a-HfO2 with a surface OH coverage of 6.7 per nm², reaction HfCl4 → HfCl3* + Cl* at a full inhibitor layer of butyl(dimethylamino)dimethylsilane (bound by SiMe2(nBu)(NMe2) + H* → SiC6H15* + C2H7N; 2.5 per nm²), less one molecule per cell,, 1.19 nm² cell
functional: rev-vdW-DF2//r2SCAN+rVV10
remark: not checked against measurements; an unconfirmed saddle; one patch of a glass that a learned potential made
ΔETS (vs. separated reactants): 0.00 eV
reaction barrier from the adsorbed state: 1.39 eV
change in transition-state energy due to the inhibitor (inhibited − uninhibited, most favorable site on each): 1.76 eV